Zr-Pd-Al compound ZrPdAl (#194), using the ZrNiAl cell parameters by PBEsol+DMFT -> long-time d-shell moment in the paramagnet (maximum over sites) 0.000 μB, largest instantaneous d-electron local moment 0.853 μB, quasi-particle mass in units of the bare band mass 1.009